Computed values

Crystal	Space group	Case	Functional	Remark	V/N [Å3/atom]
Ag<sub>2</sub>InBi<sub>3</sub>	#38	+1% biaxial strain in the (001) plane	PET-OMat-S (machine-learned potential)	doubtful: it relaxed to a cell whose proportions differ from the given one's by over 8%	27.7